Calculated properties

1. monoclinic TiW2(100) surface (C2/m, No. 12), film thickness 7.8 Å: DFT-PBE average nearest-neighbour interatomic distance 2.650 Å, film thickness t from the outermost nuclear positions 6.537 Å, shortest interatomic distance d_min 2.509 Å
2. hexagonal TaNbN2(11-20) surface (P-6m2, No. 187), film thickness 8.8 Å: DFT (LDA) average nearest-neighbour interatomic distance 2.127 Å, film thickness t from the outermost nuclear positions 7.119 Å, shortest interatomic distance d_min 2.022 Å
3. rhombohedral PbHgS2(11-20) surface (R3m, No. 160), film thickness 8.2 Å: DFT-r2SCAN average nearest-neighbour interatomic distance 2.554 Å, film thickness t from the outermost nuclear positions 6.512 Å, shortest interatomic distance d_min 2.403 Å
4. delafossite LaCuO2(11-20) surface, film thickness 7.7 Å: DFT-r2SCAN average nearest-neighbour interatomic distance 1.921 Å, film thickness t from the outermost nuclear positions 5.454 Å, shortest interatomic distance d_min 1.786 Å
5. trigonal AuFeTe2(10-10) surface (P-3m1, No. 164), film thickness 3.6 Å: DFT-PBEsol (remark: doubtful) average nearest-neighbour interatomic distance 2.610 Å, film thickness t from the outermost nuclear positions 2.096 Å, shortest interatomic distance d_min 2.568 Å
6. monoclinic ZrO2 (P21/c), (010) surface, 10.5 Å film: DFT-PBE average nearest-neighbour interatomic distance 2.045 Å, film thickness t from the outermost nuclear positions 9.466 Å, shortest interatomic distance d_min 1.928 Å
7. trigonal AlBNSb(11-20) surface (P3m1, No. 156), film thickness 5.1 Å: DFT-r2SCAN average nearest-neighbour interatomic distance 1.760 Å, film thickness t from the outermost nuclear positions 4.273 Å, shortest interatomic distance d_min 1.401 Å
8. body-centered tetragonal ZnO(100) surface, film thickness 5.5 Å: DFT-PBEsol average nearest-neighbour interatomic distance 1.867 Å, film thickness t from the outermost nuclear positions 3.111 Å, shortest interatomic distance d_min 1.852 Å